Calculated properties

Compound  Space group  Theory  Remark  ΔE_f [eV atom⁻¹]
monoclinic Cs4PbGe3Sb4  Cm, #8  HSE06 hybrid DFT  -  -0.3
monoclinic ordered Cd0.8Hg0.2Se0.2Te0.8  Cm, #8  PET-MAD-S 1.6 (machine-learned potential)  -  -0.5
cubic ordered Ta0.25Nb0.75C  Pm-3m, #221  DFT (PBEsol)  -  -0.7
monoclinic In4Al4N2As3P3  Cm, #8  AM05  doubtful: it includes the strain energy of another functional's geometry  -0.3
orthorhombic Au3In4Sb2  Immm, #71  PET-OMat-S (machine-learned potential)  -  -0.2
tetragonal InBi3Te4  I4/mmm, #139  HSE06 hybrid DFT  doubtful: it includes the strain energy of another functional's geometry  -0.1
triclinic Al2Se2S  P1, #1  r2SCAN meta-GGA  -  -1.1
hexagonal MgAg3  P6_3/mmc, #194  DFT (PBEsol)  -  -0.2